First-principles data

At the GGA-PBEsol level, tetragonal ordered Hf0.5Zr0.5O2 (P4/nmm) shows a ΔH_f of -3.57 eV per atom.
At the r²SCAN level, hexagonal ScTiSnN (scandium titanium tin nitride) (P-6m2) shows a ΔH_f of -1.29 eV per atom.
At the GGA-PBEsol level, tetragonal intermetallic Co3Pt4Cu (P4/mmm) shows a ΔH_f of -0.09 eV per atom.
According to PET-OMAD-S (machine-learned potential), MgAg2TeSe4 (Imma) (Imma order with 62% unlike pairs) has a ΔH_f of -0.30 eV per atom.
According to r²SCAN+D3(BJ), monoclinic C4H7N3Te2 (P2_1/c) has a ΔH_f of 0.06 eV per atom.
According to GGA-PBEsol, monoclinic RbAuH2S2 (Pm) has a ΔH_f of -0.37 eV per atom.
According to GGA-PBEsol, NpMn2 (Fd-3m) (remark: doubtful: the run may have ended in a false, metastable or unconverged electronic or spin state) has a ΔH_f of 0.19 eV per atom.
At the GGA-PBEsol level, hexagonal Zr3PtNiMnAl3 (P-6) shows a ΔH_f of -0.70 eV per atom.
At the GGA-PBEsol level, tetragonal Ca3Re2O7 (calcium rhenium oxide) (I4/mmm) shows a ΔH_f of -2.19 eV per atom.
At the r²SCAN level, trigonal intermetallic Fe9Al2Ga (P-3m1) shows a ΔH_f of -0.16 eV per atom.
According to GGA-PBEsol, rhombohedral intermetallic Sn3CuAu2 (R-3c) has a ΔH_f of -0.16 eV per atom.
According to BEEF-vdW, Sn4Zn4Te3Se5 (Cmm2) (Cmm2 order with 25% unlike pairs) (remark: doubtful: it includes the strain energy of another functional's geometry) has a ΔH_f of -0.36 eV per atom.
At the WC level, cubic antiperovskite Sr3SnO shows a ΔH_f of -1.58 eV per atom.
At the r²SCAN level, trigonal V2MoS2Se4 (P3m1) (remark: doubtful: it includes the strain energy of another functional's geometry) shows a ΔH_f of -0.87 eV per atom.
At the SOGGA level, orthorhombic intermetallic NbRh (Cmmm) shows a ΔH_f of -0.39 eV per atom.
At the SevenNet-0 (machine-learned potential) level, monoclinic Li2UO3 (lithium uranium oxide) (C2/m) shows a ΔH_f of -2.52 eV per atom.
At the r²SCAN level, monoclinic intermetallic Ca2Mg3Cu2 (C2/m) shows a ΔH_f of -0.11 eV per atom.
At the BLYP level, hexagonal In2CN2O2 (P6_3/mmc) (remark: doubtful: it includes the strain energy of another functional's geometry) shows a ΔH_f of -0.69 eV per atom.
According to MS2, cubic intermetallic MgIrAgIn (P-43m) (remark: doubtful: it includes the strain energy of another functional's geometry) has a ΔH_f of -0.20 eV per atom.
At the GGA-PBEsol level, cubic KBaTa2O6 (potassium barium tantalum oxide) (Fm-3m) shows a ΔH_f of -2.93 eV per atom.
According to r²SCAN+rVV10, monoclinic C18H10Cl2N2O4 (P2_1/c) (remark: doubtful: it includes the strain energy of another functional's geometry) has a ΔH_f of -0.21 eV per atom.
At the r²SCAN level, tetragonal Ca7Sb3O2 (I4/mmm) shows a ΔH_f of -1.84 eV per atom.
According to SCAN, tetragonal intermetallic Sr2PdLi (P4/mmm) has a ΔH_f of -0.30 eV per atom.
At the LAK level, tetragonal Pt4S (platinum sulfide) (P-42_1c) (remark: doubtful: it includes the strain energy of another functional's geometry) shows a ΔH_f of 0.12 eV per atom.